Crystal & Case & Theory & Remark & Harmonic ν_max of H [cm-1] & H Bader charge [e] \\
\hline
H at an O vacancy site in amorphous In Zn oxide with In and Zn in the atomic ratio 1:5 & +1 charge state, H–Zn and H–In bond lengths 1.66 and 1.89 Å, shortest H···O distance 2.61 Å & r2SCAN meta-GGA & a learned potential made the glass; this method's wavenumbers just missed their lab check & 1584 & -0.44 \\
hydrogen-occupied oxygen vacancy (one H) in a-In-Ga-Zn-O, metal atomic ratio In:Ga:Zn = 1:4:1 & total charge +1, r(H–Ga)₁ = 1.67 Å, r(H–Ga)₂ = 1.71 Å, r(H···O) = 2.59 Å to the nearest O & r2SCAN meta-GGA & a learned potential made the glass; this method's wavenumbers just missed their lab check & 1667 & -0.44 \\
H interstitial in 2:1:2 (In:Ga:Zn) amorphous In-Ga-Zn oxide & total charge -1, r(H–In)₁ = 1.90 Å, r(H–In)₂ = 2.00 Å, r(H···O) = 2.59 Å to the nearest O & r2SCAN meta-GGA & a learned potential made the glass; this method's wavenumbers just missed their lab check & 1304 & -0.46 \\
interstitial H in amorphous Ga2O3 & charge -1, with H bonded to Ga at 1.64 Å, Ga at 2.02 Å, and 2.30 Å from the nearest O & r2SCAN meta-GGA & a learned potential made the glass; this method's wavenumbers just missed their lab check & 1666 & -0.48 \\
H at an O vacancy site in amorphous Ga Zn oxide with Ga and Zn in the atomic ratio 1:2 & total charge -1, r(H–Zn)₁ = 1.62 Å, r(H–Zn)₂ = 1.82 Å, r(H···O) = 2.60 Å to the nearest O & r2SCAN meta-GGA & a learned potential made the glass; this method's wavenumbers just missed their lab check & 1559 & -0.46 \\
a-In-Zn-O (In:Zn = 1:3) containing an H_i defect & -1 charge state, H–Zn and H–In bond lengths 1.66 and 2.03 Å, shortest H···O distance 2.51 Å & r2SCAN meta-GGA & a learned potential made the glass; this method's wavenumbers just missed their lab check & 1515 & -0.45 \\
H at an O vacancy site in amorphous In Ga oxide with In and Ga in the atomic ratio 1:2 & q = +1, d(H–Ga) = 1.71 Å, d(H–In) = 2.04, 2.34 Å, nearest H···O = 2.40 Å & r2SCAN meta-GGA & a learned potential made the glass; this method's wavenumbers just missed their lab check & 1408 & -0.49 \\
interstitial H in amorphous In-Ga-Zn oxide (In:Ga:Zn = 2:1:3) & charge -1, with H bonded to Zn at 1.60 Å, Zn at 1.65 Å, and 2.34 Å from the nearest O & r2SCAN meta-GGA & a learned potential made the glass; this method's wavenumbers just missed their lab check & 1820 & -0.41 \\
interstitial H in amorphous In-Zn oxide (In:Zn = 1:1) & charge -1, with H bonded to Zn at 1.60 Å, In at 2.02 Å, and 2.38 Å from the nearest O & r2SCAN meta-GGA & a learned potential made the glass; this method's wavenumbers just missed their lab check & 1694 & -0.45 \\
H interstitial defect in a low-density amorphous InGaZnO4 network (5.24 g cm⁻³) & total charge -1, r(H–Zn)₁ = 1.69 Å, r(H–Zn)₂ = 1.81 Å, r(H···O) = 2.65 Å to the nearest O & r2SCAN meta-GGA & a learned potential made the glass; this method's wavenumbers just missed their lab check & 1424 & -0.44 \\
interstitial H in amorphous In-Ga-Zn oxide (In:Ga:Zn = 10:1:1) & charge -1, with H bonded to In at 1.76 Å, and 2.79 Å from the nearest O & r2SCAN meta-GGA & a learned potential made the glass; this method's wavenumbers just missed their lab check & 1605 & -0.39 \\
H interstitial in 1:3:6 (In:Ga:Zn) amorphous In-Ga-Zn oxide & total charge -1, r(H–Zn)₁ = 1.63 Å, r(H–Zn)₂ = 1.72 Å, r(H···O) = 2.50 Å to the nearest O & r2SCAN meta-GGA & a learned potential made the glass; this method's wavenumbers just missed their lab check & 1620 & -0.43 \\